* Mn3Pt7 (C2/m), -3% uniaxial strain along [010]: r2SCAN density of states N(E) averaged over approximately E<sub>F</sub> ± 0.2 eV 0.701 states/eV per atom, spin polarization ratio near the Fermi energy 12.53 %, highest spin moment of any atom 4.088 Bohr magnetons, energy relative to the unstrained structure 6.085 meV/atom, uniaxial tensile stress (negative in compression) -4.023 GPa
* MoTa<sub>2</sub>Nb<sub>4</sub> (C2/m, No. 12): r2SCAN density of states N(E) averaged over approximately E<sub>F</sub> ± 0.2 eV 1.101 states/eV per atom
* ordered Ta<sub>0.25</sub>Nb<sub>0.75</sub>B (Pm-3m, No. 221), +1.6% uniaxial strain along [110]: PBEsol density of states N(E) averaged over approximately E<sub>F</sub> ± 0.2 eV 0.219 states/eV per atom, energy relative to the unstrained structure 3.409 meV/atom, uniaxial tensile stress (negative in compression) 5.631 GPa
* MoIr<sub>2</sub>Co (Cmcm, No. 63), +1.5% biaxial strain in the (001) plane, other dimensions held: LDA density of states N(E) averaged over approximately E<sub>F</sub> ± 0.2 eV 0.918 states/eV per atom
* Ni<sub>2</sub>AuIn<sub>2</sub> (P3m1, No. 156): r2SCAN density of states N(E) averaged over approximately E<sub>F</sub> ± 0.2 eV 0.502 states/eV per atom
* lithium ozonide (Imm2, No. 44), +2.4% shear strain between [010] and [100]: MS2 density of states N(E) averaged over approximately E<sub>F</sub> ± 0.2 eV 0.191 states/eV per atom, average electron speed at the Fermi level 3.483 10⁵ m/s
* Pd6NiAg (P4/mmm): PBEsol density of states N(E) averaged over approximately E<sub>F</sub> ± 0.2 eV 1.526 states/eV per atom, spin polarization ratio near the Fermi energy -40.12 %, highest spin moment of any atom 0.761 Bohr magnetons, MAE per atom (> 0 for easy axis) -0.016 meV/atom, magnetocrystalline anisotropy energy per unit volume (positive values favor an easy axis) -0.178 MJ/m³, orbital moment m<sub>orb</sub> of the most strongly magnetic element 0.098 Bohr magnetons
* PdAl3Bi3 (I4mm): HSE06 (remark: doubtful) density of states N(E) averaged over approximately E<sub>F</sub> ± 0.2 eV 0.473 states/eV per atom
* Al3As2Sb (Immm): HSE06 density of states N(E) averaged over approximately E<sub>F</sub> ± 0.2 eV 0.233 states/eV per atom, G<sub>H</sub> 40.93 GPa, Young's modulus E in the Hill approximation 105.1 GPa, Poisson's ratio (Voigt–Reuss–Hill average) 0.284, speed of sound (longitudinal, polycrystalline) 5.249 km/s, transverse sound velocity v<sub>t</sub> of the polycrystalline aggregate 2.883 km/s
* Cr<sub>2</sub>Ru (Fd-3m, No. 227), at 1.5 GPa: GAM density of states N(E) averaged over approximately E<sub>F</sub> ± 0.2 eV 0.834 states/eV per atom
* Tl<sub>2</sub>CuCl<sub>2</sub>Br<sub>2</sub> (I4/mmm, No. 139): r2SCAN density of states N(E) averaged over approximately E<sub>F</sub> ± 0.2 eV 0.488 states/eV per atom
* Ga7Bi2 (P-31m): HSE06 density of states N(E) averaged over approximately E<sub>F</sub> ± 0.2 eV 0.411 states/eV per atom
* LaNiAs<sub>2</sub> (P4/nmm, No. 129), +1% biaxial strain in the (001) plane: HISS+SOC density of states N(E) averaged over approximately E<sub>F</sub> ± 0.2 eV 0.348 states/eV per atom, energy relative to the unstrained structure 2.208 meV/atom, ⟨σ<sub>∥</sub>⟩ (tension positive) 1.640 GPa
* Cr<sub>3</sub>Ir (Pm-3n, No. 223), at 5 GPa: r2SCAN density of states N(E) averaged over approximately E<sub>F</sub> ± 0.2 eV 1.398 states/eV per atom
* Os<sub>2</sub>Ir (C2/m, No. 12), on the lattice of Fe2Ir: v2-sregTM (remark: doubtful: a control may not isolate what it is meant to, or may not be quite as described) density of states N(E) averaged over approximately E<sub>F</sub> ± 0.2 eV 0.690 states/eV per atom
* Ca<sub>2</sub>PdCuP<sub>2</sub> (P-6m2, No. 187), +1% biaxial strain in the (0001) plane: PBEsol density of states N(E) averaged over approximately E<sub>F</sub> ± 0.2 eV 0.273 states/eV per atom, energy relative to the unstrained structure 2.796 meV/atom, ⟨σ<sub>∥</sub>⟩ (tension positive) 2.411 GPa
* TaGeSe<sub>2</sub> (P6<sub>3</sub>/mmc, No. 194): HSE06 density of states N(E) averaged over approximately E<sub>F</sub> ± 0.2 eV 0.395 states/eV per atom, G<sub>H</sub> 35.37 GPa, Young's modulus E in the Hill approximation 91.26 GPa, elastic stiffness constant C<sub>11</sub> 148.5 GPa, elastic stiffness constant C<sub>12</sub> 38.10 GPa, elastic stiffness constant C<sub>13</sub> 22.23 GPa
* La<sub>2</sub>Rh<sub>3</sub>Zn (R-3m, No. 166): r²SCAN+D3(BJ)-ATM density of states N(E) averaged over approximately E<sub>F</sub> ± 0.2 eV 0.449 states/eV per atom
* W<sub>2</sub>Ti (Cmcm, No. 63): PBEsol density of states N(E) averaged over approximately E<sub>F</sub> ± 0.2 eV 0.851 states/eV per atom
* RuPd<sub>4</sub>NiSi<sub>3</sub> (Amm2, No. 38): N12 density of states N(E) averaged over approximately E<sub>F</sub> ± 0.2 eV 0.485 states/eV per atom
* MnBiO (R-3m, No. 166): PBEsol density of states N(E) averaged over approximately E<sub>F</sub> ± 0.2 eV 0.451 states/eV per atom, highest spin moment of any atom 3.806 Bohr magnetons
* Ca<sub>2</sub>TaIr<sub>4</sub>Si<sub>3</sub> (P-4m2, No. 115): optB86b-vdW density of states N(E) averaged over approximately E<sub>F</sub> ± 0.2 eV 0.587 states/eV per atom
* Mn2RhAuSb2 (P-4m2): LDA density of states N(E) averaged over approximately E<sub>F</sub> ± 0.2 eV 0.275 states/eV per atom, spin polarization ratio near the Fermi energy 98.05 %, highest spin moment of any atom 3.660 Bohr magnetons
* Pb<sub>3</sub>Ge<sub>2</sub>Sn (I-4m2, No. 119): LAK density of states N(E) averaged over approximately E<sub>F</sub> ± 0.2 eV 0.200 states/eV per atom